water attack on Si(GeH₃)(OH)₂–H (molecular model of SiGe) with Si–H bond scission in the aqueous phase, 3 further explicit waters, in pure water, an alternative to the lowest path found, associative path by LC-ωPBE-D3(BJ)/SMD//B3LYP-D4 (remark: this method missed its lab check) -> maximum Gibbs energy rise from the reactants or any minimum to a later transition state at 25 °C 101.7 kJ/mol
amorphous SiO₂ slab bearing 4.1 OH per square nanometer of surface, band of the bend of OH bonded to Si (mixed with the Si-O stretch of OH bonded to Si; motion of the slab's own bonds; the 3rd highest in wavenumber of 3 such; one mode per cell) at the reacting site before the step O-H* + O-SiMe2(NMe2)* → (O)2SiMe2* + HNMe2 (earlier: SiMe2(NMe2)2 binds at O-H and loses NMe2 as HNMe2), 1.5 nm² cell by PBEsol (remark: not checked against measurements; one small patch, and a learned potential made the glass; rough, from few k-points) -> IR band intensity per simulation cell (sum over both field directions parallel to the surface) 7.3 km/mol
an O vacancy with added N near the interface of amorphous Al2O3 on amorphous In3GaZn2O8, 0.4 Å into the amorphous In3GaZn2O8 from interface 1 by TASK (remark: one site in one model; the glass itself may hold the carrier; the passivant doesn't stay bonded at the defect; the same calculation in HSE06 missed its lab check) -> (+2/+1) charge transition level above the VBM of amorphous In₃GaZn₂O₈ 0.27 eV
rutile TiO₂, interstitial cobalt atom by HSE06 (remark: a lower state may be missing; a further charge may be stable; this method missed its lab check) -> maximum stable charge state 4 e, lowest stable defect charge state 0.00 e
Cl on O's site in amorphous In-Zn oxide (In:Zn = 5:1), mean over sites, Fermi level at the conduction band minimum, against ½Cl2 and ½O2 by r2SCAN (remark: a learned potential made the glass; not checked against measurements; some sites trap no further electrons) -> charged-state formation energy (q = +1) 0.65 eV
Pd₅HgSe [P4/mmm], r2SCAN structure by HSE06 + Boltzmann transport with a constant relaxation time (remark: the same calculation in r2SCAN missed its lab check on Hall coefficients for a constant mean free path; a component's sign depends on the scattering that is assumed) -> low-field Hall coefficient R_0 for H ∥ a at T = 295 K 7.51 ×10⁻¹⁰ m³/C, R_H (ordinary, B → 0, B ∥ c, T = 295 K, negative if electron-like) 1.06 ×10⁻¹⁰ m³/C, ordinary R_H at 295 K (low-field limit, directional average, negative if electron-like) 5.36 ×10⁻¹⁰ m³/C
4H-SiC(0001), with one OH on each top Si atom, reaction O-H* + MoOCl4 → O-MoCl4(OH)*, 0.98 nm² cell by rev-vdW-DF2//r²SCAN+rVV10 (remark: not checked against measurements; on the hexagonally stacked one of this polytype's two terraces) -> E(adsorbed products) − E(separated reactants) 0.74 eV
Ru(0001), with a quarter layer of O in hcp hollows (2×2), surface Ru atom (bonded to H and 9 Ru; 1.2 Å below the adsorbate-free surface's top heavy atom; one of 2 alike) beside reacted GaEt3 (split into C4H10Ga (on Ru) and C2H5 (on Ru)), coverage 0.99 per nm² by r²SCAN ΔSCF on r²SCAN+rVV10 geometries (remark: its lab check passed, but had no case like this; other products may be lower) -> BE(Ru 3d5/2) relative to the Fermi edge with single-line experimental calibration 279.57 eV, Ru 3d5/2 binding energy shift relative to the substrate peak -0.42 eV, Ru 3d5/2 CLS in the initial-state approximation, relative to the substrate peak -0.38 eV, final-state relaxation term in BE(Ru 3d5/2) − BE(substrate Ru 3d5/2) -0.04 eV
SiCl₃N(CH₃)₂* → SiCl₂N(CH₃)₂* + Cl* on Co/Si-terminated CoSi(100) by harmonic transition-state theory on rev-vdW-DF2 (remark: this method missed its lab check on barriers; DFT didn't follow the whole path) -> log10 of the reverse reaction rate per site in s⁻¹ at unit coverages and 300 °C -2.1, base-10 logarithm of the reactive sticking coefficient at 300 °C -0.5
MAX-phase Zr₂InN, r2SCAN structure by r²SCAN+SOC + Boltzmann transport with a constant mean free path (remark: the same calculation in r2SCAN missed its lab check) -> apparent carrier concentration from the magnitude of the mean Hall coefficient at 295 K 1.88 ×10²² cm⁻³, Hall-effect mobility at 295 K per nm of carrier mean free path 1.80 cm2/V·s
amorphous Al₂O₃ surface bearing 7.2 OH groups per nm², reaction O-[C4H12NSi]* + MoO2Br2 → O-MoOBr2(O[C4H12NSi])* at a full inhibitor layer of bis(dimethylamino)dimethylsilane (bound by SiMe2(NMe2)2 + H* → SiC4H12N* + C2H7N; 1.8 per nm²), less one molecule per cell,, 1.11 nm² cell by optB88-vdW//r²SCAN+rVV10 (remark: not checked against measurements; one patch of a glass that a learned potential made; other bonds change too; the slab has a lower form) -> E(adsorbed products) − E(separated reactants) -1.02 eV
hydrogen loss from adsorbed CH₃NH (CH₃NH* → CH₃N* + H*) on the Si/Ti-terminated C54-TiSi₂(131) slab with bulk axes a < b < c by r²SCAN+rVV10//rev-vdW-DF2 (remark: the same calculation in rev-vdW-DF2 missed its lab check) -> reaction barrier measured from the adsorbed reactant 1.07 eV